Simulation summary

the gas-phase ligand exchange SiBr4 + Al(N(CH3)2)3 → SiBr3N(CH3)2 + Al(N(CH3)2)2Br was studied in transition-state theory with Eckart tunneling on ωB97M-V//ωB97X-D3(BJ) (remark: not checked against measurements), where its decadic logarithm of the fraction of reactive collisions in the infinite-pressure limit at 100 °C equals -7.6, its decadic logarithm of the fraction of reactive collisions in the infinite-pressure limit at 200 °C equals -7.3, its decadic logarithm of the fraction of reactive collisions in the infinite-pressure limit at 300 °C equals -7.2 and its decadic logarithm of the fraction of reactive collisions in the infinite-pressure limit at 400 °C equals -7.0.

Within transition-state theory with Eckart tunneling on ωB97M-V//ωB97X-D3(BJ), the gas-phase silylation Ti(CH3)Cl3 + SiH2Cl2 → Ti(SiHCl2)(CH3)Cl2 + HCl (remark: not checked against measurements) is found to have a decadic logarithm of the fraction of reactive collisions in the infinite-pressure limit at 100 °C of -32.4, a decadic logarithm of the fraction of reactive collisions in the infinite-pressure limit at 200 °C of -26.8, a decadic logarithm of the fraction of reactive collisions in the infinite-pressure limit at 300 °C of -23.1 and a decadic logarithm of the fraction of reactive collisions in the infinite-pressure limit at 400 °C of -20.5.

Within transition-state theory with Eckart tunneling on ωB97M-V//ωB97X-D3(BJ) (ωB97X-V for some structures), the gas-phase silylation reaction MoI4 + SiH2Cl2 → Mo(SiHCl2)I3 + HI (remark: not checked against measurements) is found to have a decadic logarithm of the fraction of reactive collisions in the infinite-pressure limit at 100 °C of -21.6, a decadic logarithm of the fraction of reactive collisions in the infinite-pressure limit at 200 °C of -18.1, a decadic logarithm of the fraction of reactive collisions in the infinite-pressure limit at 300 °C of -15.8 and a decadic logarithm of the fraction of reactive collisions in the infinite-pressure limit at 400 °C of -14.1.

the gas-phase protolysis Ti(CH3)(NH2)Cp2 + NH3 → Ti(NH2)2Cp2 + CH4 was studied in transition-state theory with Eckart tunneling on ωB97M-V//ωB97X-D3(BJ) (remark: this method missed its lab check on rates), where its decadic logarithm of the fraction of reactive collisions in the infinite-pressure limit at 100 °C equals -26.6, its decadic logarithm of the fraction of reactive collisions in the infinite-pressure limit at 200 °C equals -21.8, its decadic logarithm of the fraction of reactive collisions in the infinite-pressure limit at 300 °C equals -18.7 and its decadic logarithm of the fraction of reactive collisions in the infinite-pressure limit at 400 °C equals -16.4.

the reaction of Sn(NH2)Cl3 with NH3 to form Sn(NH2)2Cl2 and HCl in the gas phase was studied in transition-state theory with Eckart tunneling on ωB97M-V//ωB97X-D3(BJ) (remark: this method missed its lab check on rates), where its decadic logarithm of the fraction of reactive collisions in the infinite-pressure limit at 100 °C equals -11.0, its decadic logarithm of the fraction of reactive collisions in the infinite-pressure limit at 200 °C equals -9.7, its decadic logarithm of the fraction of reactive collisions in the infinite-pressure limit at 300 °C equals -8.8 and its decadic logarithm of the fraction of reactive collisions in the infinite-pressure limit at 400 °C equals -8.2.

the reaction of SiF4 with CH3SH to form SiF3SCH3 and HF in the gas phase was studied in transition-state theory with Eckart tunneling on ωB97M-V//ωB97X-D3(BJ) (remark: this method missed its lab check on rates), where its decadic logarithm of the fraction of reactive collisions in the infinite-pressure limit at 100 °C equals -25.5, its decadic logarithm of the fraction of reactive collisions in the infinite-pressure limit at 200 °C equals -21.1, its decadic logarithm of the fraction of reactive collisions in the infinite-pressure limit at 300 °C equals -18.2 and its decadic logarithm of the fraction of reactive collisions in the infinite-pressure limit at 400 °C equals -16.1.

Within transition-state theory with Eckart tunneling on ωB97M-V//ωB97X-D3(BJ), the gas-phase silylation reaction WO2Cl2 + SiH2Cl2 → WO2(SiHCl2)Cl + HCl (remark: not checked against measurements) is found to have a decadic logarithm of the fraction of reactive collisions in the infinite-pressure limit at 100 °C of -30.1, a decadic logarithm of the fraction of reactive collisions in the infinite-pressure limit at 200 °C of -24.9, a decadic logarithm of the fraction of reactive collisions in the infinite-pressure limit at 300 °C of -21.5 and a decadic logarithm of the fraction of reactive collisions in the infinite-pressure limit at 400 °C of -19.0.

InCp + CH3SH → In(CH3S) + CpH (gas phase) was studied in transition-state theory with Eckart tunneling on ωB97M-V//ωB97X-D3(BJ) (remark: this method missed its lab check on rates), where its decadic logarithm of the fraction of reactive collisions in the infinite-pressure limit at 100 °C equals -13.9, its decadic logarithm of the fraction of reactive collisions in the infinite-pressure limit at 200 °C equals -12.0, its decadic logarithm of the fraction of reactive collisions in the infinite-pressure limit at 300 °C equals -10.7 and its decadic logarithm of the fraction of reactive collisions in the infinite-pressure limit at 400 °C equals -9.7.